We ran HSE06 on a vacancy of Al in alpha-Al2O3 (R-3c) (charge -1, spin 1, about C1 symmetry, nucleus: Al with 6 O at 1.84 to 1.99 Å, 1.87 Å from the atom with the most spin, mean of 2 alike) (remark: the isotropic part lacks core polarization) and found that its isotropic ²⁷Al hyperfine coupling a is -9.90 MHz and its axial ²⁷Al hyperfine coupling b (A∥ = a + 2b) is 0.65 MHz.
We ran r2SCAN on HSE06 geometries on the Cl_N defect in w-AlN (charge +1, spin 1/2, about Cs symmetry, nucleus: Al with 4 N at 1.85 to 1.92 Å, 4.84 Å from the atom with the most spin) (remark: the isotropic part lacks core polarization) and found that its isotropic ²⁷Al hyperfine coupling a is 24.2 MHz and its axial ²⁷Al hyperfine coupling b (A∥ = a + 2b) is 1.22 MHz.
When the Al_C defect in diamond (C) (charge 0, spin 1/2, about C3v symmetry, nucleus: Al with 4 C at 1.77 to 1.84 Å, part of the defect, 1.84 Å from the atom with the most spin) is calculated with r2SCAN on HSE06 geometries (remark: the isotropic part lacks core polarization), the isotropic ²⁷Al hyperfine coupling a is -19.2 MHz and the axial ²⁷Al hyperfine coupling b (A∥ = a + 2b) is 18.3 MHz.
When Oᵢ–Al_Ga in InGaZnO₄ (P2/m, monoclinic) (Ga and Zn ordered in rows, charge +1, spin 1/2, about Cs symmetry, nucleus: Al with 5 O at 1.81 to 1.95 Å, part of the defect, 1.95 Å from the atom with the most spin) is calculated with r2SCAN on HSE06 geometries (remark: the isotropic part lacks core polarization), the isotropic ²⁷Al hyperfine coupling a is -6.97 MHz and the axial ²⁷Al hyperfine coupling b (A∥ = a + 2b) is 0.85 MHz.